Simulation summary

Within rev-vdW-DF2, hexagonal close-packed Sn (remark: doubtful) is found to have a ⟨v$_F$⟩ of 11.53 10⁵ m/s.
L12 Ni$_3$Mn was studied in TPSS (remark: doubtful), where its ⟨v$_F$⟩ equals 2.716 10⁵ m/s.
Within revTPSS, TiHfSi$_2$ (Cmmm) (remark: doubtful) is found to have a ⟨v$_F$⟩ of 3.980 10⁵ m/s.
Within WC, CoTi (Pm$\bar{3}$m) (external pressure of 4 GPa) is found to have a ⟨v$_F$⟩ of 3.327 10⁵ m/s.